Calculated properties

We ran transition-state theory on rev-vdW-DF2//r²SCAN+rVV10 on the reaction [C4H9S]* + ZrCp(NMe2)3 → NMe2* + [C4H9S]Zr(C5H5)(NMe2)2 (ZrCp(NMe2)3 = (cyclopentadienyl)tris(dimethylamido)zirconium) at a full inhibitor layer of butanethiol (bound by BuSH → C4H9S* + ½ H2; 6.1 per nm²), less one molecule per cell, on clean tungsten (110) surface (1.48 nm² cell, gas at 10 Pa) (remark: not checked against measurements; from a constrained structure, not a true saddle; the reference layer relaxed to a lower form; with estimated vibrations) and found that its log10 k_fwd (k_fwd in s⁻¹, adsorbed reactant) at 250 °C is -55.5.
We ran transition-state theory on r²SCAN+rVV10 on the reaction [C4H11O3Si]H* + Hf(NMe2)4 → [C4H11O3Si]Hf(NMe2)3* + HNMe2 (Hf(NMe2)4 = tetrakis(dimethylamido)hafnium) at a full inhibitor layer of butyltrihydroxysilane (bound by Si(nBu)(OH)3 → SiC4H11O3* + ½ H2; 5.1 per nm²) on bare Ru(0001) (1.57 nm² cell, gas at 10 Pa) (remark: not checked against measurements; an unconfirmed saddle; with estimated vibrations) and found that its kB T² d ln k/dT for the reaction from the adsorbed state at 250 °C is 1.46 eV, its lg(A/s⁻¹) for the forward reaction of the adsorbed reactant, T = 250 °C is 8.6, its log10 k_fwd (k_fwd in s⁻¹, adsorbed reactant) at 250 °C is -5.5 and its log10 of the reactive sticking probability at 250 °C is -19.2.
We ran r²SCAN+rVV10 on the reaction Ru(tmm)(CO)3 → Ru(tmm)(CO)2* + CO (Ru(tmm)(CO)3 = tricarbonyl(trimethylenemethane)ruthenium) at a full inhibitor layer of octylphosphonic acid (bound by OctPO3H2 + OH* → PC8H18O3* + H2O; 4.1 per nm²) on amorphous SiO2 with 4.1 OH per nm² (1.45 nm² cell) (remark: not checked against measurements; from a constrained structure, not a true saddle; one patch of a glass that a learned potential made; the slab has a lower form) and found that its apparent barrier (transition state vs. separated reactants) is 5.79 eV, its activation barrier relative to the adsorbed state is 6.37 eV and its increase in TS energy caused by the inhibitor, relative to the uninhibited surface, each at its best site is 4.75 eV.
We ran optB88-vdW//r²SCAN+rVV10 on the reaction Hf(NMe2)4 → HfC8H24N4(H)* (in which the surface's O-H bond parts, with what it took from the surface in brackets; Hf(NMe2)4 = tetrakis(dimethylamido)hafnium) at a full inhibitor layer of butyltrihydroxysilane (bound by Si(nBu)(OH)3 + OH* → SiC4H11O3* + H2O; 4.2 per nm²) on amorphous HfO2 with 6.7 OH per nm² (1.19 nm² cell) (remark: not checked against measurements; from a constrained structure, not a true saddle; one patch of a glass that a learned potential made; the reference layer relaxed to a lower form; the top may be a constrained point on the way into the layer) and found that its apparent barrier (transition state vs. separated reactants) is 0.08 eV.
We ran transition-state theory on r²SCAN+rVV10 on the reaction MoH(C5H5)2* + H2 → MoH2(C5H5)2* + H* (with that H on an atom that held the fragment) on TiN(111), with a full layer of O in the places of the next N, and H on one O in three, carrying the product of O-H* + MoCp2H2 → O-MoH(C5H5)2* + H2 (0.93 nm² cell, gas at 10 Pa) (remark: not checked against measurements; a structure isn't fully relaxed; the precursor's own reaction is doubtful; the reference surface relaxed to a lower form) and found that its kB T² d ln k/dT for the reaction from the adsorbed state at 250 °C is 0.98 eV, its lg(A/s⁻¹) for the forward reaction of the adsorbed reactant, T = 250 °C is 11.1, its log10 k_fwd (k_fwd in s⁻¹, adsorbed reactant) at 250 °C is 1.7 and its log10 of the reactive sticking probability at 250 °C is -11.3.
When bis(ethylcyclopentadienyl)ruthenium adsorbed on a full inhibitor layer of butylphosphonic acid (bound by BuPO3H2 → PC4H10O3* + ½ H2; 5.4 per nm²), less one molecule per cell, on clean copper (111) surface (1.48 nm² cell) is calculated with r²SCAN+rVV10 (remark: not checked against measurements; the reference layer relaxed to a lower form), the molecular E_ads, negative for exothermic adsorption is -0.59 eV.